First-principles data

* gaseous Al(SH)3, name: tris(sulfanyl)aluminium: binary-encounter-Bethe (BEB) theory on G0W0 levels//ωB97X-D3(BJ) (remark: not checked against measurements) total electron-impact ionization cross section at 100 eV 14.2 Å², total electron-impact ionization cross section at 200 eV 10.5 Å², total electron-impact ionization cross section at 500 eV 5.79 Å², total electron-impact ionization cross section at 1000 eV 3.42 Å²